DFT results

## I1 Na1 O8 Pt2 (C2/m)
DFT (r2SCAN) results
density: 7.20 g cm⁻³
formation energy with respect to competing phases: 182 meV per atom
E$_{coh}$ per atom: 3.57 eV per atom
DOS at the Fermi level: 0.28 per eV per atom

## Ba2 O6 Re1 Sc1 (Fm$\bar{3}$m)
DFT (r2SCAN) results
density: 7.34 g cm⁻³
E$_{coh}$ per atom: 6.19 eV per atom
DOS at the Fermi level: 0.378 per eV per atom

## Co3 H1 Zn1 (R3m)
DFT-PBEsol results
density: 8.84 g cm⁻³
DOS at the Fermi level: 0.64 per eV per atom

## LaAu3Br6 (R-3)
DFT-PBE results
density: 5.35 g cm⁻³
formation energy with respect to competing phases: 42 meV per atom
E$_{coh}$ per atom: 3.01 eV per atom

## Ca2 H6 Os1 (Fm$\bar{3}$m)
DFT (r2SCAN) results
density: 4.89 g cm⁻³
formation energy with respect to competing phases: -257 meV per atom
E$_{coh}$ per atom: 3.63 eV per atom

## Mn4AsCl5 (Pmm2)
r²SCAN+U+rVV10 results
density: 3.35 g cm⁻³
formation energy with respect to competing phases: 98 meV per atom

## Fe1 Ni1 O5 V1 (C2/c)
r²SCAN+U results
density: 4.25 g cm⁻³
formation energy with respect to competing phases: 42 meV per atom

## AgSbSeS (P-1)
r²SCAN+rVV10 results
density: 5.95 g cm⁻³
E$_{coh}$ per atom: 3.18 eV per atom